A free-standing 2D crystal of SrGeO2 was studied in DFT-HSE06, where its EA equals 0.97 eV. Within HSE06@PBE, a free-standing 2D crystal of MoSeTe is found to have an EA of 3.49 eV. Within DFT-HSE06, a free-standing 2D crystal of SnS (uniaxial strain of +3.2% parallel to the shortest primitive vector) (remark: doubtful: the k-points may have missed a band edge, or a crossing of bands) is found to have an EA of 3.11 eV. A free-standing 2D crystal of SnBiSbTe4 was studied in DFT-r2SCAN (remark: doubtful), where its EA equals 4.03 eV. A free-standing 2D crystal of PbI2 was studied in DFT-PBEsol, where its EA equals 3.88 eV. Within DFT-HSE06, a free-standing 2D crystal of ZrSnS2Se2 (under an in-plane biaxial strain of -3%) (remark: doubtful) is found to have an EA of 5.96 eV. Within PBE+U, a free-standing 2D crystal of NiBrI (in the NiClI lattice) (remark: doubtful) is found to have an EA of 3.57 eV. Within SCAN, a sheet of TlGaSSe (remark: doubtful) is found to have an EA of 4.13 eV. A free-standing 2D crystal of In3Se2S was studied in PBE0@PBE (remark: doubtful), where its EA equals 3.85 eV. A free-standing 2D crystal of InSe (under an in-plane biaxial strain of -1.5%) was studied in DFT-PBE, where its EA equals 4.32 eV. Within DFT-PBEsol, a free-standing 2D crystal of BiTeCl (uniaxial strain of -0.8% parallel to the shortest primitive vector) (remark: doubtful) is found to have an EA of 4.05 eV. A free-standing 2D crystal of Cd2ZnCl6 (under an in-plane biaxial strain of +3.6%) was studied in r2SCAN+D3(BJ), where its EA equals 3.39 eV. A free-standing 2D crystal of ZnTeMoO6 was studied in PBE0@PBE, where its EA equals 3.89 eV. Within PBE+D3, a free-standing 2D crystal of Bi3SbTe6 (under an in-plane biaxial strain of +3%) is found to have an EA of 4.74 eV. Within r2SCAN+D3(BJ), a free-standing 2D crystal of AsSbSTe2 (under an in-plane biaxial strain of +1.6%) (remark: doubtful) is found to have an EA of 5.05 eV. Within rSCAN, a free-standing 2D crystal of SnO (uniaxial strain εyy = +1%, y in-plane and ⊥ shortest lattice vector) (remark: doubtful: it relaxed to a cell whose proportions differ from the given one's by over 8%) is found to have an EA of 2.82 eV.